First-principles data

crystal & system & method & remark & result \\
\hline
gas-phase DEA reaction SiF2BrI + e⁻ → SiFBrI + F⁻ & - & PBE0-D3(BJ)//ωB97X-D3(BJ) & not checked against measurements & 0 K thermochemical threshold energy 3.03 eV \\
amorphous indium gallium zinc oxide with an atomic ratio of In:Ga:Zn = 3:1:2 & O atom (bonded to 2 In and 2 Zn; 2.72 Å from the defect) at interstitial H (charge -1; as H on metal; nearest metals In at 1.8 Å, In at 2.0 Å, In at 2.8 Å, In at 3.0 Å and In at 3.4 Å) & LAK on r2SCAN geometries & such values missed their lab check; a learned potential made the glass; usually not the lowest form at this charge; includes a lasting rearrangement of the glass & ¹⁷O NMR quadrupolar coupling parameter C_Q 1.47 MHz \\
single Ni atom on freestanding pristine monolayer ZrS2 in the 1T phase & - & RPBE on r2SCAN+rVV10 geometries & the same calculation in r2SCAN+rVV10 missed its lab check & adsorption energy at the most stable site, relative to the isolated atom (positive = bound) 3.96 eV; relative energy of the permeation transition state (reference: isolated atom) -1.61 eV \\
gas-phase reaction HfI4 + SiH(OSiH3)3 → HfHI3 + SiI(OSiH3)3 & second reactant: a molecular model of a hydride; surface modeled: silica & ωB97M-V//ωB97X-D3(BJ) & not checked against measurements & enthalpy of reaction at 298 K 99.8 kJ mol⁻¹; Gibbs free energy change for the reaction at 100 °C and 1 bar 89.8 kJ mol⁻¹; Gibbs free energy change for the reaction at 200 °C and 1 bar 86.6 kJ mol⁻¹; Gibbs free energy change for the reaction at 300 °C and 1 bar 83.3 kJ mol⁻¹; Gibbs free energy change for the reaction at 400 °C and 1 bar 79.9 kJ mol⁻¹ \\
hydroxylated anatase-phase TiO2 (001), terminal OH site density 4.7 per nm² & reaction O-H* + (O)2TiCl2* → (O)3TiCl* + HCl (later ligand exchange; following O-H* + TiCl4 → O-TiCl3* + HCl and then O-H* + O-TiCl3* → (O)2TiCl2* + HCl; the grafted Ti is bonded to two O of the surface), 1.28 nm² slab cell & HSE06-D3(BJ)//r2SCAN+rVV10 & r2SCAN+rVV10 missed its lab check on barriers; may be largely strain & activation barrier 1.22 eV; ΔE‡_rev (referenced to an intermediate) 0.54 eV \\
NH2/NH-terminated amorphous Si3N4 (4.3 NH2/nm², 4.3 NH/nm²) & dichlorodimethylsilane adsorbed, lateral cell area: 1.16 nm² & transition-state theory on optB88-vdW//r2SCAN+rVV10 & not checked against measurements; one patch of a glass that a learned potential made; the slab has a lower form & Arrhenius activation energy of molecular desorption at 250 °C 0.56 eV; log10 of the first-order rate constant for molecular desorption in s⁻¹ at 150 °C 10.7; log10 of the first-order rate constant for molecular desorption in s⁻¹ at 250 °C 11.9; log10 of the first-order rate constant for molecular desorption in s⁻¹ at 350 °C 12.8 \\
Cu (fcc)/CaSi2 (R-3m) interface in the (111)/(11-20) orientation & bottom-to-top order, 12:1 surface-cell match, maximum strain 1.4%, 1° twist between close-packed rows of successive crystals & GGA-PBEsol & the same calculation in r2SCAN missed its lab check; an idealized interface & work of adhesion of CaSi2 on Cu 2.00 J/m2 \\
Ru(0001) slab carrying a complete H adlayer in the fcc hollows & reaction HfCp(NMe2)3 → Hf(C5H5)(NMe2)2* + NMe2* (HfCp(NMe2)3 = (cyclopentadienyl)tris(dimethylamido)hafnium), 1.01 nm² supercell, gas pressure 10 Pa & transition-state theory on rev-vdW-DF2//r2SCAN+rVV10 & this method missed its lab check on sticking probabilities; a lower path may exist; a lower, reacted state exists; another reaction may be faster; crowded by its periodic images; the product can fall back, so it assumes a further step that takes 1 s; with estimated vibrations & log10 of net reaction events per site per second at 150 °C, disregarding competing reactions -19.1; log10 of net reaction events per site per second at 250 °C, disregarding competing reactions -18.4; log10 of net reaction events per site per second at 350 °C, disregarding competing reactions -18.0; log10 of net reaction events per site per second at 450 °C, disregarding competing reactions -17.6 \\
amorphous Ga-Zn oxide (Ga:Zn = 1:2) & Ga atom (neighbours O at 1.79, 1.82 and 1.86 Å; nearest metal Zn at 3.16 Å; 1.85 Å from the defect) with the most spin in its sphere at an O vacancy (charge +1; the missing O was bonded to 1 Ga and 2 Zn; nearest metals Ga at 1.9 Å, Zn at 2.2 Å, Zn at 2.3 Å, Zn at 3.3 Å and Zn at 3.4 Å) & HSE06 on r2SCAN geometries & not checked against measurements; a learned potential made the glass; this method's Ga and In couplings were 30 to 70% too small in two measured radicals; the isotropic part lacks core polarization; this form is never the stable one in HSE06 & Fermi contact term of the ⁶⁹Ga nucleus 1414 MHz; smallest-magnitude ⁶⁹Ga A-tensor principal value 1350 MHz; intermediate-magnitude principal component of the gallium-69 hyperfine interaction 1352 MHz; ⁶⁹Ga hyperfine coupling A_zz (largest-magnitude principal value) 1541 MHz \\
He + W system (two neutral atoms in free space) & zero of energy at infinitely separated atoms, lowest electronic state obtained & scalar-relativistic PBE0 & not checked against measurements; lacks spin-orbit coupling, which matters here & potential energy of interaction with the atoms 2 Å apart 0.604 eV; potential energy of interaction with the atoms 2.2 Å apart 0.372 eV; potential energy of interaction with the atoms 2.4 Å apart 0.233 eV; potential energy of interaction with the atoms 2.6 Å apart 0.144 eV; potential energy of interaction with the atoms 2.8 Å apart 0.088 eV; potential energy of interaction with the atoms 3 Å apart 0.052 eV \\
surface-bound Al(N(CH3)2)3 on Al3Sc (111), Al/Sc-terminated & - & optB88-vdW//rev-vdW-DF2 & the same calculation in rev-vdW-DF2 missed its lab check & E_ads (negative if bound) -2.14 eV; ΔE_f [Al(s), CH4(g), NH3(g), H2(g) reference] 2.49 eV \\
a (110) superlattice of perovskite SrTiO3 and BaZrO3 & 1 and 1 cation planes in turn, stress-free, space group Fmm2, pseudocubic axes a ≤ b, single domain at 0 K and fixed strain & GGA-PBEsol & the same calculation in r2SCAN+rVV10 missed its lab check; the cell is polar, so this may be a frozen ferroelectric's response; omits the quantum motion that keeps real SrTiO3 non-polar & k value normal to the layers between fields of ±1 MV/cm 62.6; dielectric polarisation induced along the layer normal by a 1 MV cm⁻¹ field 5.45 μC/cm²; volumetric energy density on charging to 1 MV cm⁻¹ perpendicular to the layer planes 2.71 J/cm³ \\
CH3C(O)CHC(CH2)O(ads) on Mo(321) & - & RPBE//rev-vdW-DF2 & the same calculation in rev-vdW-DF2 missed its lab check & ΔE_form with CH4, H2O and H2 gases as the energy reference 4.60 eV \\
H–Ge(100)-2×1 (two H per dimer, one on each Ge) & ordered monolayer of the alkyne C14H26 (Ge-H* + R-C≡CH → Ge-CH=CHR*, R = dodecyl), coverage 3.13 molecules nm⁻², 1 per surface cell & rev-vdW-DF2 & this kind of calculation missed its lab check; such tilts were far too large & chain tilt angle from the surface normal 58 degrees \\
AlN & Si_N, net magnetization 2 μB (q = +1), 1 μB (q = 0) & DD-r2SCAN & such values missed their lab check & lattice relaxation energy in charge state +1, starting from the relaxed structure of charge state 0 0.79 eV; Huang–Rhys factor on the q = +1 potential energy surface, starting from the q = 0 structure 17; energy of the effective phonon mode at charge +1, 1D configuration coordinate for the +1/0 transition 40 meV; lattice relaxation energy in charge state 0, starting from the relaxed structure of charge state +1 0.83 eV; Huang–Rhys factor on the q = 0 potential energy surface, starting from the q = +1 structure 15; energy of the effective phonon mode at charge 0, 1D configuration coordinate for the +1/0 transition 46 meV \\
amorphous In-Ga-Zn oxide (In:Ga:Zn = 1:3:6) & O atom (bonded to 1 Ga and 3 Zn; 2.47 Å from the defect) at interstitial H (charge -1; as a hydroxyl; nearest metals Zn at 2.3 Å, Zn at 2.4 Å, Ga at 2.4 Å, Zn at 2.7 Å and Zn at 2.9 Å) & r²SCAN & such values missed their lab check; a learned potential made the glass; metals trap two of the electrons, and in HSE06 such forms are almost never as stable as charge +1 & ¹⁷O NMR quadrupolar coupling parameter C_Q -1.81 MHz; EFG asymmetry parameter η 0.65 \\